Calculated properties

Task: estimate the DFT (LDA) result for a neutral missing strontium atom (5-fold site) in Sr5Sn3 (Fmmm, no. 69) (in the tin-rich limit, using a cell of 32 atoms) (remark: doubtful: it includes the strain energy of another functional's geometry).
Answer: energy of formation 1.6 eV

Task: estimate the r²SCAN+rVV10 result for a neutral H interstitial in Na3FeF6 (P21/c) (40-atom cell, from the pure elements) (remark: doubtful: it includes the strain energy of another functional's geometry).
Answer: energy of formation 1.1 eV